First-principles data

KRe2O4F7 (P2/c) was studied in r²SCAN+rVV10, where its bulk modulus B_0 equals 22 GPa.
Within r²SCAN, AuSi29N40 (P1) (remark: the magnetic order is undecided) is found to have a largest atom-resolved magnetic moment of 0.25 Bohr magnetons, a volume magnetization μ_0M of 0.02 T and an E(lowest non-FM order) − E(FM) of 0.0 meV per magnetic atom.
Zn2VO4 (Imma) was studied in HSE, where its calculated band gap equals 2.95 eV.
Ti5Si (R32) was studied in DFT-LDA, where its bulk modulus B_0 equals 138 GPa.
Interstitial H in Pr2Ni7 (R-3m) was studied in r²SCAN (remark: 4f moments left out), where its single-atom hydrogen binding energy in the host equals 0.34 eV, its change in cell volume induced by one extra hydrogen atom equals 3.5 Å³ and its net cell magnetic moment change ΔM for one added H atom equals -0.51 Bohr magnetons.
a (110)-oriented TiCu3 surface (P4/nmm) was studied in r²SCAN, where its surface formation energy equals 1.81 J m⁻².
Sr3Ga2O6 (I4/mmm) was studied in r²SCAN+rVV10, where its crystal elongation from the Wulff construction equals 1, its flatness of the equilibrium crystal shape equals 1.137, its relative area of the most exposed facet family in the Wulff construction equals 35 %, its weighted surface energy of the Wulff shape equals 1.09 J m⁻², its formation energy of a 5 nm nanoparticle equals -2.599 eV/atom and its Wulff crystal sphericity equals 0.92.
a (010)-oriented ZrTa2C2 surface (Immm) was studied in r²SCAN, where its work function Φ equals 3.81 eV.
Within r²SCAN, against HSE06's band edges, Al_i in Bi3Ga5O12 (Ia-3d) is found to have a depth ΔE of the deepest defect level from the closer of E_c and E_v of 1.33 eV.
Within HSE, Mg2CdWO6 (P-1) is found to have a calculated band gap of 4.15 eV.
Within r²SCAN, Cu5Al (P-62m) is found to have an average formation energy E_f for a vacancy set of 1.14 eV.
La2MgTiO6 (P21/c) was studied in r²SCAN+rVV10, where its shear modulus of elasticity equals 93 GPa and its elastic modulus (E) equals 234 GPa.